compound & space group & system & functional & remark & result \\
\hline
monoclinic Cs3At2IBr3Cl3 & Cm, No. 8 & fixed Fr3At2IBr3Cl3 cell & r2SCAN & - & min. optical phonon freq. at Γ (imag. as negative) 26.89 1/cm; average ε∞ 3.287; directionally averaged long-wavelength refractive index 1.813 \\
TaRh2Ni & P4/mmm & - & HSE12s & - & min. optical phonon freq. at Γ (imag. as negative) 121.1 1/cm \\
tetragonal Ti3W2Ru & P4/mmm, No. 123 & - & PBEsol & - & min. optical phonon freq. at Γ (imag. as negative) 82.18 1/cm; phonon-limited in-plane resistivity ρab at 300 K 16.71 μΩ·cm; phonon contribution to the c-axis resistivity at 300 K 30.96 μΩ·cm; λe-ph 0.785; average distance an electron travels between collisions at 300 K 3.716 nm \\
w-BN & - & - & optB88-vdW & - & min. optical phonon freq. at Γ (imag. as negative) 471.8 1/cm \\
ScIrRhGa & F-43m & on the lattice of ScIrCoGa & HSE06 & - & min. optical phonon freq. at Γ (imag. as negative) 190.5 1/cm \\
orthorhombic Sc2Mn2Al & Immm, No. 71 & - & MACE-MPA-0 (machine-learned potential) & - & min. optical phonon freq. at Γ (imag. as negative) 106.2 1/cm \\
AgAuS & P21/m & +1% biaxial strain in the (100) plane & rVV10 & - & min. optical phonon freq. at Γ (imag. as negative) 10.61 1/cm \\
tetragonal YZr2N3 & I4/mmm, No. 139 & under biaxial strain of -1% in the (001) plane & SevenNet-0 (machine-learned potential) & - & min. optical phonon freq. at Γ (imag. as negative) 126.2 1/cm \\
orthorhombic GaAlAsSb & Pmc2_1, No. 26 & under biaxial strain of -0.5% in the (100) plane & PBEsol & - & min. optical phonon freq. at Γ (imag. as negative) 44.69 1/cm \\
rhombohedral BaBi2Te4 & R-3m, No. 166 & - & r2SCAN+rVV10 & - & min. optical phonon freq. at Γ (imag. as negative) 25.24 1/cm \\
Ag2CdSiS4 & Pmn21 & +3.6% shear strain between [010] and [100] & HSE06 & - & min. optical phonon freq. at Γ (imag. as negative) 35.09 1/cm \\
rhombohedral Mg2AlGa3O8 & R-3m, No. 166 & under +1.5% shear between [11-20] and [1-100] & r2SCAN & - & min. optical phonon freq. at Γ (imag. as negative) 138.6 1/cm; average ε∞ 3.300; directionally averaged long-wavelength refractive index 1.817 \\
trigonal Zr2N & P-3m1, No. 164 & - & PET-OMat-S (machine-learned potential) & - & min. optical phonon freq. at Γ (imag. as negative) 143.3 1/cm \\
Al5C3N & P63mc & +1.5% biaxial strain in the (10-10) plane & PBEsol & - & min. optical phonon freq. at Γ (imag. as negative) 79.21 1/cm; average ε∞ 7.356; directionally averaged long-wavelength refractive index 2.712 \\
Mg2HfO4 & Fd-3m & - & r2SCAN & - & min. optical phonon freq. at Γ (imag. as negative) 125.8 1/cm; lattice thermal conductivity at 300 K, averaged over x, y and z 19.47 W/m·K; direction-averaged lattice contribution to the thermal conductivity at 300 K with every element isotopically pure 19.76 W/m·K \\
rhombohedral PdPt2Bi2 & R-3m, No. 166 & under biaxial strain of +1% in the (0001) plane & r2SCAN & - & min. optical phonon freq. at Γ (imag. as negative) 72.62 1/cm \\
cubic NbMnRuIr & F-43m, No. 216 & under biaxial strain of +0.5% in the (111) plane & r2SCAN & - & min. optical phonon freq. at Γ (imag. as negative) 176.4 1/cm \\
tetragonal MoTi5N6 & P4/mmm, No. 123 & - & PET-OMat-S (machine-learned potential) & - & min. optical phonon freq. at Γ (imag. as negative) -107.0 1/cm \\
orthorhombic VIr & - & - & SevenNet-l3i5 (machine-learned potential) & doubtful: it relaxed to a cell whose proportions differ from the given one's by over 8% & min. optical phonon freq. at Γ (imag. as negative) 30.59 1/cm \\
MAX-phase Nb2GaC & - & under biaxial strain of +1.2% in the (11-20) plane & PBEsol & - & min. optical phonon freq. at Γ (imag. as negative) 79.54 1/cm \\
Ti2Se & P63/mmc & - & PET-OMAD-S (machine-learned potential) & - & min. optical phonon freq. at Γ (imag. as negative) 90.94 1/cm \\
monoclinic BePb3S4 & C2/m, No. 12 & - & HSE06 & - & min. optical phonon freq. at Γ (imag. as negative) 22.82 1/cm \\
tetragonal RbF2 & I4/mmm, No. 139 & - & PET-OMat-S (machine-learned potential) & - & min. optical phonon freq. at Γ (imag. as negative) 82.55 1/cm \\
NaSnAs & P63mc & - & rev-vdW-DF2 & - & min. optical phonon freq. at Γ (imag. as negative) 35.01 1/cm \\
trigonal CsYS2O8 & P-3m1, No. 164 & - & PBEsol & - & min. optical phonon freq. at Γ (imag. as negative) -46.62 1/cm; average ε∞ 2.453; directionally averaged long-wavelength refractive index 1.566; Δn (ne − no) -0.024 \\
Mg2Cd3Se3Te2 & R3m & -1.2% uniaxial strain along [0001] & SevenNet-0 (machine-learned potential) & - & min. optical phonon freq. at Γ (imag. as negative) 22.93 1/cm \\
rock-salt SnTe & Fm-3m & -1% biaxial strain in the (111) plane & PBEsol & doubtful: the k-mesh, or the interpolation on it, may be too coarse & min. optical phonon freq. at Γ (imag. as negative) 25.06 1/cm \\
monoclinic Se & C2/m, No. 12 & at 1 GPa & rVV10 & - & min. optical phonon freq. at Γ (imag. as negative) 21.02 1/cm \\
D019 WIr3 & - & - & PBEsol & - & min. optical phonon freq. at Γ (imag. as negative) 103.6 1/cm \\
trigonal Sn2TiS3Se3 & P3m1, No. 156 & - & r2SCAN+rVV10 & - & min. optical phonon freq. at Γ (imag. as negative) 20.46 1/cm \\
Ta2Mo3 & I4/mmm & - & N12 & - & min. optical phonon freq. at Γ (imag. as negative) 82.46 1/cm \\
cubic TiNbVW & F-43m, No. 216 & at 6 GPa & HSEsol+SOC & - & min. optical phonon freq. at Γ (imag. as negative) 166.8 1/cm \\